DFT results

| compound | system | method | remark | core-level Ga 2p binding-energy shift (relative to the same atom without the defect) [eV] |
|---|---|---|---|---|
| Al2O3 on Al0.25Ga0.75N(0001) | Ga atom (bonded to 4 N at 1.94 to 1.96 Å; 1.9 Å from the defect's centre; 1.6 Å into the Al0.25Ga0.75N from the interface at the N face (000-1) of Al0.25Ga0.75N) at an N dangling bond (backed by three Ga) (charge 0; spin moment 1 μB; 1.2 Å into the Al0.25Ga0.75N from the interface at the N face (000-1) of Al0.25Ga0.75N) in a stack | HSE06 ΔSCF | atoms' shifts narrowly missed their lab check; one small model of the interface; the glass has partly ordered; the mean of any spin-split line | -0.04 |